Computed values

| Compound | Symmetry | Case | Method | Remark | E_A − E_V of the dopant [eV] | Deepest defect level measured from the nearest band edge [eV] |
|---|---|---|---|---|---|---|
| AgGa₅S₈ | F4̄3m, No. 216 | P dopant on a S site | a hydrogen-like model (on r2SCAN's band mass) | a hydrogen-like estimate | 0.05 | 0.05 |